Computed values

α-cristobalite SiO2(101) with 4.9 single silanols per nm², band of the bend of OH bonded to Si (mixed with the Si-O stretch of OH bonded to Si; motion of the slab's own bonds; the 3rd highest in wavenumber of 3 such; one mode per cell) at the reacting site after the step O-Ru(C5H5)(CO)2* + H2O → O-Ru(OH)(CO)2* + CpH (earlier: RuCpEt(CO)2 binds at O-H and loses Et as C2H6), 1.6 nm² cell / r2SCAN+rVV10 (remark: such values missed their lab check in r2SCAN+rVV10; the product may have lower forms) / harmonic vibrational frequency: 979 cm^-1